Simulation summary

Task: estimate the r2SCAN with half a core hole result for an O atom (neighbours Zn at 1.85 Å (which has 4 O), Zn at 1.92 Å (5 O), Zn at 2.07 Å (4 O), In at 2.13 Å (5 O)) in amorphous InGaZnO4 (cooled at 3 K/ps) (defect-free, quenched sample 6, 1 eV broadening, energy scale calibrated to ZnO's measured peak) (remark: such values missed their lab check; a learned potential made the glass).
Answer: onset of the O K-edge absorption (where the cross-section reaches 0.25 Mb) 532.18 eV, centroid of the O K-edge absorption (over 528 to 548 eV) 539.10 eV, peak energy of the O K-edge absorption (1st of 2 peaks) 535.4 eV and peak energy of the O K-edge absorption (2nd of 2 peaks) 537.7 eV